Computed values

Calculations on NiCu2In4 (space group R-3m, no. 166) (+1% (0001) biaxial strain) with PBEsol yield a lowest zone-centre optic mode frequency (negative when imaginary) of 73.50 cm^-1.